1. CoGa2 (311) surface in Fddd: PET-MAD, on structures that it relaxed and DFT didn't (remark: on (311), nearest to Co) MLIP activation barrier E_a for dissociation of adsorbed H2 at MLIP-optimized geometries 0.03 eV, E_TS for H2 dissociation (relaxed and evaluated with an ML potential) -0.31 eV, MLIP energy of adjacent coadsorbed H2 fragments (MLIP-relaxed structures) -0.33 eV